{"formula": "PtAu2Sn4", "sg": "C2/m", "xc": "r2SCAN+rVV10", "magnetic moment per atom [μB per atom]": 0.00}
{"formula": "Ac2TlGe2", "sg": "P4/mbm", "xc": "r2SCAN meta-GGA", "bulk elastic modulus [GPa]": 56}